According to ωB97M-V/SMD//B3LYP-D4, transition state 3 in the aqueous-phase Al–P scission of the AlP model cluster AlCl₂(H₂O)-PH₂ by H₃PO₄ (3 further explicit waters, etchant at 1 mol/L, a path on which the metal first binds the new group; at this point: H transfer) has a WBI of the Al–P bond to the leaving group of 0.48, a q_IAO(central Al) of 1.08 e and an intrinsic atomic orbital (IAO) charge of the departing phosphorus of 0.24 e.